Computed values

When rhombohedral sodium molybdenum bromide (Na₂MoBr₆) (R3̄, rhombohedral) (-4.5% [112̄0] uniaxial strain) is calculated with r2SCAN+rVV10, the calculated bandgap is 0.00 eV.
We ran MACE-MPA-0 (machine-learned potential) on cubic intermetallic Au₂In (Fd3̄m, cubic) and found that its E_f is -0.07 eV/atom.
We ran PET-OMat-S (machine-learned potential) on tetragonal CsKRb₂Mg₄P₄ (I4mm, tetragonal) and found that its E_f is -0.63 eV/atom.
When tetragonal KC₂S₂ (I4/mmm, tetragonal) is calculated with r2SCAN+D3(BJ), the electron effective mass m* is 1.48 mₑ.